Simulation summary

| Compound | Symmetry | Case | Functional | Result |
|---|---|---|---|---|
| NiCu | Pm-3m | on the lattice of PdCu | r²SCAN | mean distance to the nearest neighbour 2.580 Å; mean distance from the Ni site to its 8 nearest neighbours 2.580 Å |
| Cu4BaP2 | Cmmm | - | r²SCAN | lowest optical phonon at the zone centre (negative if imaginary) 71.00 cm⁻¹ |
| InIrTiCa | F-43m | - | PET-OMat-S (machine-learned potential) | bulk modulus 110 GPa |
| ZnRu2Nb | Fm-3m | at 10 GPa | HISS | calculated band gap 0.00 eV |